(111)Ge/GeO2 structure, model's 74 Ge atoms bonded to four Ge in the Ge in a stack / PBEsol on HSE06 geometries (remark: atoms' shifts narrowly missed their lab check; one small model of the interface) / mean initial-state Ge 2p core-level shift (CLS), referenced to the average BE inside the Ge: -0.03 eV / initial-state Ge 2p XPS shift (minimum, referenced to the average peak position inside the Ge): -0.31 eV / maximum initial-state Ge 2p core-level shift relative to the mean line inside the Ge: 0.12 eV